Q: What does HSE06-D3(BJ)//r²SCAN+rVV10 give for the etch reaction CaF2(s) + 2 H(Me2amd)(g) → Ca(Me2amd)2(g) + 2 HF(g) (Me2amd = N,N'-dimethylacetamidinate) of CaF2 in its bulk form [Fm-3m] (remark: only r2SCAN+rVV10 has a lab check's verdict)?
A: The overall reaction energy per atom removed is 5.08 eV.

Task: estimate the HSE06 result for a near-interfacial O vacancy in the Al2O3/InP(001) heterostructure (In-terminated substrate) (1.1 Å into the amorphous Al2O3 from interface 1, the upper cation-terminated (001) face of InP against Al2O3, total charge +1, reaction: H in the O vacancy → the vacancy + H on a nearby anion) (remark: one path at one site in one model; the products have a lower arrangement; the end differs between HSE06 and r2SCAN; not checked against measurements).
Answer: reverse barrier 0.31 eV and reaction energy (final less initial state) 0.48 eV

Task: estimate the r²SCAN on HSE06 geometries result for Si on Hf's site next to Zr on Hf's site in HfO2 [Pca21] (charge -1, spin 1/2, about C1 symmetry) (remark: the electron may be partly the host's own).
Answer: net spin on all the Hf atoms 0.06 electrons, net spin on all the O atoms 0.34 electrons, net spin on all the Si atoms 0.60 electrons and net spin on all the Zr atoms 0.01 electrons

Q: What does optB88-vdW//rev-vdW-DF2 give for HCOO on Mo(321) with 1.2 preadsorbed C6H6 per nm² (1.67 nm² cell) (remark: the same calculation in rev-vdW-DF2 missed its lab check on clean surfaces; the clean surface's cell may differ in width)?
A: The change in adsorption energy from the clean surface (positive if weaker) is -0.08 eV.

Q: What does r2SCAN give for an O atom (bonded to 3 Ga; 2.86 Å from the defect) at an O vacancy holding one H (charge +1; as H on metal; the missing O was bonded to 2 Ga and 1 Zn; nearest metals Zn at 1.6 Å, Ga at 1.7 Å, Ga at 3.1 Å, Ga at 3.1 Å and Ga at 3.3 Å) in amorphous multicomponent oxide with In, Ga and Zn cations in a mole ratio of 1:4:1 (remark: such values missed their lab check; a learned potential made the glass)?
A: The quadrupole coupling C_Q of ¹⁷O is 4.71 MHz and the field-gradient asymmetry η is 0.43.

Task: estimate the optB86b-vdW result for a bilayer of GaSe-type Ga2SSe (S-Ga-Ga-Se from the bottom) on H-MoTe2 in AbA CbbC stacking (sites lettered from the bottom, anions in capitals, strained to a common lattice) (remark: not checked against measurements; sensitive to the choice of valence shells).
Answer: energy relative to AbA BaaB stacking 9.08 meV per unit cell and interlayer spacing between the facing atomic planes 3.321 Å

Q: What does DD-PBE0 on HSE06 geometries give for P on Si's site next to Sc on Si's site in 4H-SiC [P63mc] (4H polytype, charge +1, spin 1/2, on the quasi-cubic site of Si and the quasi-cubic site of Si, about C1 symmetry, nucleus: Si with 4 C at 1.86 to 1.90 Å, 1.88 Å from the atom with the most spin)?
A: The net spin on the atom (in its Voronoi cell) is 0.006 electrons.

Task: estimate the RPBE//rev-vdW-DF2 result for the reaction SiI2OC(CH3)(CHC(CH3)(O))* → acac* + SiI2* on Co/Si-terminated CoSi2(110) (acac: acetylacetonate) (remark: not checked against measurements; an adsorbate has partly split).
Answer: reaction energy (each species adsorbed separately) -0.04 eV